Calculated properties

When CsNbTe3 (P6_3mc, hexagonal) is calculated with r²SCAN with spin-orbit coupling, the r2SCAN mean spin splitting at E_F is 27 meV.